Computed values

| Compound | Space group | System | Theory | Result |
|---|---|---|---|---|
| Hf2MgS4 | C2/m, No. 12 | (001) surface plane, 5.5 Å thick | DFT (r2SCAN) | average nearest-neighbor distance 2.381 Å; film thickness measured between the outermost atomic centers 4.800 Å; minimum nearest-neighbour distance 2.274 Å |
| Cu2InPd3 | Cmmm, No. 65 | (010) surface plane, 6.2 Å thick | DFT (r2SCAN) | average nearest-neighbor distance 2.585 Å; film thickness measured between the outermost atomic centers 4.520 Å; minimum nearest-neighbour distance 2.544 Å |
| BaCs2I4 | C2/m, No. 12 | (010) surface plane, 10.2 Å thick | DFT (r2SCAN) | average nearest-neighbor distance 3.485 Å; film thickness measured between the outermost atomic centers 8.037 Å; minimum nearest-neighbour distance 3.297 Å |
| InS | R-3m, No. 166 | ultrathin sheet, N = 2 layers | HSE06+D3 | average nearest-neighbor distance 2.518 Å; geometric thickness (center to center of the outermost atoms) 13.43 Å; average layer-to-layer distance 8.328 Å |
| InSnSr2 | P2_1/m, No. 11 | (100) surface plane, 12.5 Å thick | DFT (r2SCAN) | average nearest-neighbor distance 3.175 Å; film thickness measured between the outermost atomic centers 10.54 Å; minimum nearest-neighbour distance 2.916 Å |
| AlInSc | - | (11-20)-cut slab, ~14 Å thick, outermost Al replaced by Ga | DFT (PBEsol) | average nearest-neighbor distance 2.827 Å; geometric thickness (center to center of the outermost atoms) 12.14 Å; first-neighbor distance from a substitutional site to the film's host atoms 2.759 Å |
| Ca3Ga2Ge2 | Immm, No. 71 | (010) surface plane, 4.4 Å thick | DFT (r2SCAN) | average nearest-neighbor distance 2.663 Å; film thickness measured between the outermost atomic centers 2.981 Å; minimum nearest-neighbour distance 2.431 Å |
| La2RhSe | R-3m, No. 166 | (11-20) surface plane, 4.1 Å thick | DFT (r2SCAN) | average nearest-neighbor distance 2.687 Å; film thickness measured between the outermost atomic centers 2.475 Å; minimum nearest-neighbour distance 2.593 Å |